Calculated properties

Ca3Ta4O12F2 [R-3m]
functional: r2SCAN
density: 6.30 g/cm^3
decomposition energy ΔEd (compound minus competing phases): 21 meV per atom
cohesion energy: 6.93 eV atom⁻¹

LiCuAl2Te4 [I-4]
functional: r2SCAN+rVV10
density: 4.69 g/cm^3
decomposition energy ΔEd (compound minus competing phases): 10 meV per atom
cohesion energy: 3.51 eV atom⁻¹

Nd4SmN4 [C2/m]
functional: r2SCAN
density: 7.58 g/cm^3
decomposition energy ΔEd (compound minus competing phases): 10 meV per atom
Fermi-level density of states: 0.30 per eV per atom

Cu2Ga2Se3S [C2]
functional: r2SCAN
density: 5.31 g/cm^3
decomposition energy ΔEd (compound minus competing phases): 4 meV per atom
cohesion energy: 3.60 eV atom⁻¹

MnFeAs [P-62m]
functional: r2SCAN
density: 7.27 g/cm^3
decomposition energy ΔEd (compound minus competing phases): 89 meV per atom
cohesion energy: 3.79 eV atom⁻¹
Fermi-level density of states: 0.40 per eV per atom

V2TeSe3 [Pm]
functional: r2SCAN+rVV10
density: 5.91 g/cm^3
decomposition energy ΔEd (compound minus competing phases): 74 meV per atom
cohesion energy: 4.18 eV atom⁻¹
Fermi-level density of states: 0.40 per eV per atom

YAlSe3 [Pm]
functional: rev-vdW-DF2
density: 4.23 g/cm^3
decomposition energy ΔEd (compound minus competing phases): 36 meV per atom

Ta3V6C6O [P-31m], NSP calculation
functional: r2SCAN
density: 9.17 g/cm^3
cohesion energy: 7.00 eV atom⁻¹
Fermi-level density of states: 0.46 per eV per atom

SrPtCd [Pnma]
functional: r2SCAN+rVV10
density: 9.18 g/cm^3
decomposition energy ΔEd (compound minus competing phases): -32 meV per atom
cohesion energy: 3.86 eV atom⁻¹
Fermi-level density of states: 0.34 per eV per atom

MnP-type iridium monosilicide [Pnma]
functional: r2SCAN
density: 12.95 g/cm^3
decomposition energy ΔEd (compound minus competing phases): -29 meV per atom
cohesion energy: 6.61 eV atom⁻¹
Fermi-level density of states: 0.36 per eV per atom
experiment: density = 13.065 g/cm³ (X-ray)

Y2Pd4Ga3 [Cmce]
functional: r2SCAN
density: 8.42 g/cm^3
decomposition energy ΔEd (compound minus competing phases): -1 meV per atom
cohesion energy: 4.57 eV atom⁻¹
Fermi-level density of states: 0.49 per eV per atom

hexagonal dilithium peroxide
functional: r2SCAN
density: 2.39 g/cm^3
decomposition energy ΔEd (compound minus competing phases): -34 meV per atom
cohesion energy: 3.74 eV atom⁻¹
experiment: density = 2.36 g/cm³ (hexagonal)

SrRuSi2 [P2_1/m]
functional: r2SCAN+rVV10
density: 5.32 g/cm^3
decomposition energy ΔEd (compound minus competing phases): 12 meV per atom
cohesion energy: 5.20 eV atom⁻¹
Fermi-level density of states: 0.38 per eV per atom

CsHgTl3 [I4mm]
functional: r2SCAN
density: 8.71 g/cm^3
decomposition energy ΔEd (compound minus competing phases): 10 meV per atom
cohesion energy: 1.63 eV atom⁻¹
Fermi-level density of states: 0.63 per eV per atom

chalcopyrite cadmium germanium diphosphide
functional: r2SCAN+rVV10
density: 4.62 g/cm^3
decomposition energy ΔEd (compound minus competing phases): -24 meV per atom
cohesion energy: 3.28 eV atom⁻¹
experiment: density = 4.48 g/cm³ (chalcopyrite)

LiMgPdAl [F-43m]
functional: r2SCAN
density: 4.51 g/cm^3
decomposition energy ΔEd (compound minus competing phases): -4 meV per atom
cohesion energy: 3.31 eV atom⁻¹
Fermi-level density of states: 0.31 per eV per atom